First-principles data

transition-state theory with Eckart tunneling on r²SCAN-D4//ωB97X-D3(BJ) gives the gas-phase abstraction Ta((CH3)3CN)(N(CH3)2)3 + H → Ta(CH3C(CH2)(CH3)N)(N(CH3)2)3 + H2 (remark: not checked against measurements) a log10 of the rate constant in cm³ molecule⁻¹ s⁻¹ (100 °C, high-pressure limit) of -11.3, a log10 of the rate constant in cm³ molecule⁻¹ s⁻¹ (200 °C, high-pressure limit) of -11.1, a log10 of the rate constant in cm³ molecule⁻¹ s⁻¹ (300 °C, high-pressure limit) of -10.9 and a log10 of the rate constant in cm³ molecule⁻¹ s⁻¹ (400 °C, high-pressure limit) of -10.7.
RPBE//rev-vdW-DF2 gives dissociation of adsorbed SiF₃CH₃ into SiF₂CH₃* and F* on Si-terminated t-MoSi₂(112) (tetragonal) (remark: not checked against measurements) a reaction energy (each species adsorbed separately) of -0.73 eV.
ωB97M-V/C-PCM//B3LYP-D4 predicts that the reaction of Zr(OH)₃(OZrF(OH)₂) with H₂O₂ in water to yield ZrF(OH)₂(OOH) and Zr(OH)₄ (1 M undissociated species in pure water, implicit solvent only) (remark: checked against only a few measurements) has a Gibbs energy of reaction at 25 °C of 0.1 kJ/mol.
RPBE + dilute-defect thermodynamics gives antisite osmium on the aluminum sublattice in Os₂Al₃ (I4/mmm, #139) (Wyckoff multiplicity 4, site symmetry 4mm) (remark: not checked against measurements; uses lower magnetic states in which it wasn't relaxed) an effective (Arrhenius) formation energy at 300 °C (stoichiometric crystal) of 1.81 eV, an effective (Arrhenius) formation energy at 300 °C (0.2 at.% excess Al) of 3.09 eV and an effective (Arrhenius) formation energy at 300 °C (0.2 at.% excess Os) of 0.53 eV.